First-principles data

BaSn2Te3 (space group P-3m1), P-3m1 order with 17% unlike pairs / WC (remark: doubtful: it includes the strain energy of another functional's geometry) / ΔE relative to the P-3m1 ordered structure (33% unlike pairs) -12.74 meV/atom
Sr2MgTe3 (space group P-3m1), P3m1-type order, 33% pairs of dissimilar atoms / MS2 (remark: doubtful: it includes the strain energy of another functional's geometry) / ΔE relative to the P-3m1 ordered structure (33% unlike pairs) 0.002 meV/atom
Al3SbAs2 (space group P-3m1), P3m1-type order, 17% pairs of dissimilar atoms / WC (remark: doubtful: it includes the strain energy of another functional's geometry) / ΔE relative to the P-3m1 ordered structure (33% unlike pairs) 7.272 meV/atom